Computed values

compound  space group  system  functional  remark  result
monoclinic MnAl₅ intermetallic  P2₁/m, no. 11  neutral point defect Va(Al) (site 4 of 4), 36-atom cell  r²SCAN+rVV10  -  DOS near EF (about ±0.4 eV) 0.399 states/eV per atom; electron spin polarization in an energy window around EF -20.17 %; total spin magnetic moment of the cell 13.27 Bohr magnetons; largest local magnetic moment (spin contribution) 2.785 Bohr magnetons
tetragonal LaPt₂B₂C  I4/mmm, no. 139  point defect P(C), 1 in 5  DFT-HSE06  -  DOS near EF (about ±0.4 eV) 0.291 states/eV per atom
La2Au3Ag  Fmmm  In substituting for Au (site 1 of 2), 1 in 18  DFT-r2SCAN  -  DOS near EF (about ±0.4 eV) 0.694 states/eV per atom
Sc2HfZr4Ti  P4/mmm  neutral Sc vacancy (next to 4 Hf and 8 Zr), 32-atom cell  TASK  -  DOS near EF (about ±0.4 eV) 1.274 states/eV per atom
tetragonal CrPd₉Cu₂ intermetallic  P4/mmm, no. 123  neutral point defect Va(Pd) (site 3 of 4), 48-atom cell  DFT-r2SCAN  not the ground state  DOS near EF (about ±0.4 eV) 1.037 states/eV per atom; electron spin polarization in an energy window around EF 25.78 %; total spin magnetic moment of the cell 11.05 Bohr magnetons; largest local magnetic moment (spin contribution) 3.383 Bohr magnetons
rhombohedral TaS₂ (tantalum sulfide)  R3̄m, no. 166  point defect Pt(Ta), 12.5% Pt  r²SCAN+rVV10  -  DOS near EF (about ±0.4 eV) 0.462 states/eV per atom
trigonal IrPt₂ intermetallic  P3̄m1, no. 164  point defect Ru(Ir), 1 in 9  DFT (LDA)  -  DOS near EF (about ±0.4 eV) 1.390 states/eV per atom
cubic MgIn₅O₈ (magnesium indium oxide)  F4̄3m, no. 216  -  vdW-DF3-opt1  -  DOS near EF (about ±0.4 eV) 0.080 states/eV per atom
tetragonal Mg₂Pd₉In intermetallic  P4/mmm, no. 123  -  r²SCAN+SOC  -  DOS near EF (about ±0.4 eV) 0.789 states/eV per atom
orthorhombic TiWPt₂Al₄ intermetallic  Pmm2, no. 25  neutral point defect Pt(Al) (site 4 of 4), 32-atom cell  HSE03  -  DOS near EF (about ±0.4 eV) 0.492 states/eV per atom
tetragonal Nb₅Cr₄Al intermetallic  P4/mmm, no. 123  -  DFT-PBEsol  -  DOS near EF (about ±0.4 eV) 0.918 states/eV per atom
HfNbV2C4  R3m  B substituting for C (site 8 of 8), 12.5% B  DFT-PBEsol  -  DOS near EF (about ±0.4 eV) 0.412 states/eV per atom
tetragonal SrRhGe₂Si  I4mm, no. 107  neutral point defect Va(Sr), 45-atom cell  DFT-HSE06  -  DOS near EF (about ±0.4 eV) 0.335 states/eV per atom
hexagonal ScNi₆P₄ (scandium nickel phosphide)  P6̄m2, no. 187  -  DFT (LDA)  -  DOS near EF (about ±0.4 eV) 0.524 states/eV per atom
Pt2Sn3  P63/mmc  Ru substituting for Sn (10-fold site), 16.7% Ru  DFT (LDA)  -  DOS near EF (about ±0.4 eV) 0.644 states/eV per atom
Cu6NbWTe8  P-4m2  neutral Te-on-Cu antisite (site 2 of 3), 32-atom cell  BEEF-vdW  -  DOS near EF (about ±0.4 eV) 0.389 states/eV per atom
tetragonal LaSc₂Ga₂ intermetallic  I4/mmm, no. 139  point defect Zr(Sc), 1 in 10  DFT-PBEsol  -  DOS near EF (about ±0.4 eV) 1.036 states/eV per atom
hexagonal SrRuGe₃ (strontium ruthenium germanide)  P6₃/mmc, no. 194  neutral point defect Va(Sr), 30-atom cell  DFT-HSE06  -  DOS near EF (about ±0.4 eV) 0.330 states/eV per atom
rhombohedral TiMo₇ intermetallic  R3̄m, no. 166  neutral point defect Va(Mo) (site 3 of 3), 32-atom cell  DFT-HSE06  -  DOS near EF (about ±0.4 eV) 0.527 states/eV per atom
tetragonal Hf₅Zn intermetallic  P4/mmm, no. 123  neutral point defect Va(Zn), 24-atom cell  DFT-r2SCAN  -  DOS near EF (about ±0.4 eV) 1.056 states/eV per atom
orthorhombic TiNb₃Al₆Pt₆ intermetallic  Pmm2, no. 25  -  r²SCAN+D3(BJ)  -  DOS near EF (about ±0.4 eV) 0.591 states/eV per atom; energy relative to the composition-weighted average of Nb₂Al₃Pt₃ and Ti₂Al₃Pt₃ in their Pmmn forms -10.50 meV per atom
triclinic Ca₃NiGa₃ intermetallic  P1̄, no. 2  -  DFT-r2SCAN  -  DOS near EF (about ±0.4 eV) 0.607 states/eV per atom
Hf4Co7Ge6  Im-3m  Pb substituting for Ge, 1 in 12  r²SCAN+rVV10  -  DOS near EF (about ±0.4 eV) 0.503 states/eV per atom
tetragonal LaFeCN  P4/nmm, no. 129  point defect Co(Fe), 1 in 8  DFT-PBEsol  -  DOS near EF (about ±0.4 eV) 0.368 states/eV per atom
Ti3Co2Ga3  P31m  neutral Ga vacancy, 24-atom cell  DFT (LDA)  -  DOS near EF (about ±0.4 eV) 0.673 states/eV per atom
monoclinic MnPt₃Ni₈ intermetallic  P2/m, no. 10  neutral point defect Ni(Pt) (next to 12 Ni), 24-atom cell  DFT-HSE06  -  DOS near EF (about ±0.4 eV) 0.300 states/eV per atom; electron spin polarization in an energy window around EF -36.83 %; total spin magnetic moment of the cell 25.95 Bohr magnetons; largest local magnetic moment (spin contribution) 4.095 Bohr magnetons
tetragonal LaCoBN  P4/nmm, no. 129  -  DFT-r2SCAN  -  DOS near EF (about ±0.4 eV) 0.293 states/eV per atom
hexagonal Ti₂PtPdGa₂ intermetallic  P6̄m2, no. 187  -  DFT-r2SCAN  -  DOS near EF (about ±0.4 eV) 0.636 states/eV per atom
β1-Ni₃Si  -  point defect Au(Si), 1 in 8  rev-vdW-DF2  -  DOS near EF (about ±0.4 eV) 0.887 states/eV per atom
V3W  Fm-3m  neutral V vacancy (next to 4 V and 4 W), 32-atom cell  SG4  -  DOS near EF (about ±0.4 eV) 1.296 states/eV per atom
tetragonal NbMoO₄ (niobium molybdenum oxide)  I4̄m2, no. 119  neutral point defect Va(O) (next to 2 Mo and 1 Nb), 30-atom cell  SOGGA11  -  DOS near EF (about ±0.4 eV) 0.301 states/eV per atom
orthorhombic NiP₂ (nickel phosphide)  Pnnm, no. 58  point defect Pt(Ni), 1 in 8  AM05  -  DOS near EF (about ±0.4 eV) 0.248 states/eV per atom